When Pd$_2$AgZn in Fm$\bar{3}$m (P = 8 GPa) is calculated with HISS, the density of states within about 0.2 eV of the Fermi level is 0.116 states/eV per atom.
When ZrMoZn4 in F-43m (+1% biaxial strain in the (111) plane) is calculated with DFT-PBEsol, the density of states within about 0.2 eV of the Fermi level is 0.455 states/eV per atom, the energy relative to the unstrained cell is 2.662 meV/atom and the mean in-plane stress, positive in tension is 2.809 GPa.
When TiTaCu2Ge4 in P4mm is calculated with r²SCAN-L, the density of states within about 0.2 eV of the Fermi level is 0.200 states/eV per atom.
We ran DFT (LDA) on Ag3Al5 in Pmm2 and found that its density of states within about 0.2 eV of the Fermi level is 0.291 states/eV per atom.
When TiNbCoAl5 in P4/mmm is calculated with DFT-PBEsol, the density of states within about 0.2 eV of the Fermi level is 0.650 states/eV per atom, the shear modulus (Hill average) is 81.07 GPa, the Young's modulus (Hill average) is 202.5 GPa, the elastic constant C11 is 205.6 GPa, the elastic constant C12 is 133.2 GPa and the elastic constant C13 is 75.68 GPa.
When Ta4C2SiGe in P-6m2 is calculated with rSCAN, the density of states within about 0.2 eV of the Fermi level is 0.302 states/eV per atom.
When CoSi in Pnma (uniaxially strained by -0.5% along [010]) is calculated with DFT-r2SCAN, the density of states within about 0.2 eV of the Fermi level is 0.486 states/eV per atom.
When TiPt$_5$P in P4/mmm ([110]–[001] shear strain: +2.25%) is calculated with DFT-PBEsol, the density of states within about 0.2 eV of the Fermi level is 0.602 states/eV per atom, the energy relative to the unstrained cell is 1.554 meV/atom and the shear stress is 1.483 GPa.
We ran HSE06+D3(BJ) on InP in P4/nmm (remark: doubtful) and found that its density of states within about 0.2 eV of the Fermi level is 0.227 states/eV per atom and its mean Fermi velocity is 4.286 10⁵ m/s.
We ran HISS on PtRh in Pmmn and found that its density of states within about 0.2 eV of the Fermi level is 1.025 states/eV per atom.
We ran DFT-HSE06 on RuB in P6$_3$/mmc and found that its density of states within about 0.2 eV of the Fermi level is 0.512 states/eV per atom and its mean Fermi velocity is 5.485 10⁵ m/s.
We ran DFT-HSE06 on D022 ZrAl3 in I4/mmm and found that its density of states within about 0.2 eV of the Fermi level is 0.275 states/eV per atom and its mean Fermi velocity is 7.518 10⁵ m/s.
When SrRhGa in P4/nmm (+1.5% biaxial strain in the (001) plane) is calculated with HISS, the density of states within about 0.2 eV of the Fermi level is 0.131 states/eV per atom, the energy relative to the unstrained cell is 4.705 meV/atom and the mean in-plane stress, positive in tension is 2.080 GPa.
When NiPdP in P$\bar{6}$2m is calculated with vdW-DF2, the density of states within about 0.2 eV of the Fermi level is 0.719 states/eV per atom.
When MgHfPtZn in F$\bar{4}$3m ((001) in-plane biaxial strain of -0.75%) is calculated with DFT-r2SCAN, the density of states within about 0.2 eV of the Fermi level is 0.421 states/eV per atom, the mean Fermi velocity is 4.515 10⁵ m/s, the energy relative to the unstrained cell is 0.526 meV/atom and the mean in-plane stress, positive in tension is -0.744 GPa.
When ScNiGe in P$\bar{6}$2m is calculated with DFT-PBEsol, the density of states within about 0.2 eV of the Fermi level is 0.580 states/eV per atom, the shear modulus (Hill average) is 75.70 GPa, the Young's modulus (Hill average) is 191.6 GPa, the elastic constant C11 is 220.7 GPa, the elastic constant C12 is 76.48 GPa and the elastic constant C13 is 102.8 GPa.
When Au$_2$CuSn in R3m ((10$\bar{1}$0) in-plane biaxial strain of -1.5%) is calculated with SG4, the density of states within about 0.2 eV of the Fermi level is 0.340 states/eV per atom, the mean Fermi velocity is 9.602 10⁵ m/s and the mean in-plane stress, positive in tension is -0.400 GPa.
We ran OFR2 on BaPt$_3$Ag$_2$ in P6/mmm (using the BaPt$_3$Cu$_2$ cell parameters) and found that its density of states within about 0.2 eV of the Fermi level is 0.510 states/eV per atom.
We ran optB86b-vdW on YZrZn2 in P4/mmm and found that its density of states within about 0.2 eV of the Fermi level is 0.869 states/eV per atom and its mean Fermi velocity is 2.411 10⁵ m/s.
When Mn$_2$Fe$_3$ in Fmmm (P = 6 GPa) is calculated with HSE12s, the density of states within about 0.2 eV of the Fermi level is 0.416 states/eV per atom, the spin polarisation near the Fermi level is -44.16 % and the largest spin moment on one atom is 4.235 μB.
We ran DFT (LDA) on Cu$_3$AsS$_4$ in P$\bar{4}$3m (uniaxially strained by +2% along [110]) and found that its density of states within about 0.2 eV of the Fermi level is 0.332 states/eV per atom.
We ran r²SCAN+SOC on Cs$_2$ZnF$_5$ in P4/mmm ((001) in-plane biaxial strain of +1%) (remark: doubtful: the average over energy may be far from the value at the Fermi level itself, and can even change the other way) and found that its density of states within about 0.2 eV of the Fermi level is 0.873 states/eV per atom.
We ran DFT-r2SCAN on VPt$_2$Al in Fm$\bar{3}$m and found that its density of states within about 0.2 eV of the Fermi level is 0.631 states/eV per atom, its mean Fermi velocity is 4.786 10⁵ m/s, its spin polarisation near the Fermi level is 27.72 % and its largest spin moment on one atom is 2.000 μB.
When MnFe2Pd3 in P4/mmm (on the lattice of MnFe2Co3) is calculated with DFT-r2SCAN, the density of states within about 0.2 eV of the Fermi level is 0.782 states/eV per atom, the spin polarisation near the Fermi level is -76.44 % and the largest spin moment on one atom is 3.898 μB.